First-principles data

initially bare Mo(110), then modified (added F: 4.8 per nm²), recoil ejection of MoF from the surface, kick along the outward normal to the group MoF as a whole with ligands that it shared with its neighbours, which has 10 Mo-Mo, 1 Mo-F and 2 F-Mo bonds to the surface and whose Mo lies 1.37 Å below the highest atom, 0.84 nm² cell at 0 K, one trajectory after a recoil of 9.81 eV by r2SCAN molecular dynamics => force pulling the MoF fragment back toward the surface at 145.31 fs 1.29 eV/Å, force pulling the MoF fragment back toward the surface at 187.81 fs 0.80 eV/Å, force pulling the MoF fragment back toward the surface at 253.19 fs 0.24 eV/Å